Computed values

Al1 Nb1 Rh1 Ru1 (P4mm) was studied in r2SCAN meta-GGA, where its volume equals 14.5 Å³/atom.
Within revPBE, Al2 Ni1 Rh1 (P4/mmm) is found to have a volume of 13.0 Å³/atom.
CdInAlO4 (R3m) was studied in PET-OMat-S (machine-learned potential), where its volume equals 12.7 Å³/atom.
Au1 Mg1 Sn1 (P6_3mc) was studied in r2SCAN meta-GGA, where its bulk modulus equals 65 GPa.
N3 Nb2 V1 (P-6m2) was studied in DFT (PBEsol) (remark: doubtful), where its resistivity at 300 K equals 31.7 μΩ cm.
Measurements on unstrained Zn (P63/mmc) find a plasma energy of 10 eV. hcp Zn (-1.2% biaxial strain parallel to (0001)) was studied in DFT (PBEsol), where its mean Fermi velocity equals 13.82 10⁵ m/s, its Drude plasma energy (mean over directions) equals 9.307 eV, its Drude plasma energy (in the basal plane) equals 8.470 eV, its Drude plasma energy (along c) equals 10.79 eV, its resistivity times mean free path, ρλ (mean over directions) equals 9.057 10⁻¹⁶ Ω m² and its resistivity times mean free path, ρλ (in the basal plane) equals 10.45 10⁻¹⁶ Ω m².
Within DFT (PBEsol), ZrMoN2 (P-6m2) is found to have a resistivity at 300 K of 79.2 μΩ cm.
Within DFT (PBE), Al2 Ta3 Ti3 (R32) (lattice fixed to that of Ti3W3Al2) is found to have a density of states within about 0.2 eV of the Fermi level of 1.281 states/eV per atom.
When BAs (F-43m) at ambient pressure is measured, the density is 5.22 g/cm³. When BAs (cubic, F-43m) at ambient pressure is measured, a = 4.777 Å (298 K). cubic BAs (external pressure of 5 GPa) was studied in DFT (PBEsol), where its lattice constant a equals 4.728 Å, its density equals 5.388 g/cm³, its mean distance to the nearest neighbour equals 2.047 Å, its shortest distance from As to its first shell of neighbours equals 2.047 Å, its longest distance from As to its first shell of neighbours equals 2.047 Å and its change in volume equals -3.257 %.
In experiments on SrO (Fm-3m), the band gap is 5.8 eV. Within GW (G0W0@PBE), B1 SrO is found to have a calculated band gap of 4.93 eV.
Within DFT (PBE), rock-salt MgS (Fm-3m) (at 10 GPa) is found to have an electron effective mass of 0.34 m_e.
Ag1 Pb1 (P4/mmm) was studied in PW91, where its density of states within about 0.4 eV of the Fermi level equals 0.366 states/eV per atom.
Within TASK, As2 K4 Zn1 (R-3m) (external pressure of 1 GPa) is found to have an electron effective mass of 0.37 m_e.
Measurements on Hf (hcp, P63/mmc) find a band gap of 0 eV (a metal, no gap). Within DFT (PBEsol), ω-Hf is found to have a calculated band gap of 0.00 eV.
Within HSE06@PBE, YAlN2 (P3m1) (+3% biaxial strain in the (0001) plane) is found to have a calculated smallest direct gap of 2.946 eV.
Within GFN1-xTB (tight binding), Ge1 Si2 Sn1 (P-4m2) (+1% biaxial strain parallel to (001)) is found to have an energy relative to the unstrained cell of 1.407 meV/atom and a mean in-plane stress, positive in tension of 0.892 GPa.